Calculated properties

monoclinic Hg1 P1 Sb1 [Cm, #8] by r2SCAN+D3(BJ) → shortest Hg–X distance (X in the first shell) 3.393 angstrom, longest Hg–neighbour distance in the first coordination sphere 3.743 angstrom
monoclinic As1 Hg1 I3 Zn2 [Pm, #6] by DFT-HSE06 → shortest Hg–X distance (X in the first shell) 2.510 angstrom, longest Hg–neighbour distance in the first coordination sphere 2.510 angstrom